With r2SCAN+rVV10, we obtain for FeTiTe [F-43m] (remark: with spin-orbit coupling) an E_compound − E_competing phases of 133 meV per atom.

Calculations on PbTi2O5 [Pmmn] with r2SCAN+rVV10 (remark: with spin-orbit coupling) yield an E_compound − E_competing phases of 53 meV per atom.

With r2SCAN+rVV10, we obtain for BiNbO4 [Pbcn] (remark: with spin-orbit coupling) an E_compound − E_competing phases of 39 meV per atom.

Calculations on MnAl15Sn8O32 [P1] with DFT-r2SCAN (remark: with spin-orbit coupling) yield an E_compound − E_competing phases of 106 meV per atom.

With r2SCANh, we obtain for Pb16ZrTi7O32 [Cm] (remark: with spin-orbit coupling) an E_compound − E_competing phases of 136 meV per atom.

With DFT-r2SCAN, we obtain for Hf2Sn [I4/mcm] (remark: with spin-orbit coupling) an E_compound − E_competing phases of 51 meV per atom.

With B3LYP, we obtain for La16Bi16O47S [P1] (remark: with spin-orbit coupling) an E_compound − E_competing phases of 106 meV per atom.

With r2SCAN+U, we obtain for Na3MoO4 [P-1] an E_compound − E_competing phases of -1 meV per atom.

Calculations on Pb15MgZr16O48 [Imm2] with DFT-HSE06 (remark: with spin-orbit coupling) yield an E_compound − E_competing phases of 74 meV per atom.

Calculations on BiIn3S6 [P21/m] with r2SCAN+rVV10 yield an E_compound − E_competing phases of 28 meV per atom.

Calculations on LaMgNi2Ge2 [P-3m1] with DFT-r2SCAN yield an E_compound − E_competing phases of 16 meV per atom.

With DFT-r2SCAN, we obtain for ZrReP [Pnma] an E_compound − E_competing phases of 134 meV per atom and a DOS at EF of 0.43 per eV per atom.

With r2SCAN+U, we obtain for Bi2CuFeO6 [R3] (remark: with spin-orbit coupling) an E_compound − E_competing phases of 41 meV per atom.

With DFT-r2SCAN, we obtain for SrAu2Se2 [I4_1/amd] (remark: with spin-orbit coupling) an E_compound − E_competing phases of 53 meV per atom.

With DFT-HSE06, we obtain for Bi3InO6 [Cmc2_1] (remark: with spin-orbit coupling) an E_compound − E_competing phases of 107 meV per atom.

Calculations on NbRu3 [P63/mmc] with DFT-r2SCAN yield an E_compound − E_competing phases of 56 meV per atom and a DOS at EF of 1.39 per eV per atom.

Calculations on Gd16Bi15SbO48 [R3] with DFT-r2SCAN (remark: with spin-orbit coupling) yield an E_compound − E_competing phases of 109 meV per atom.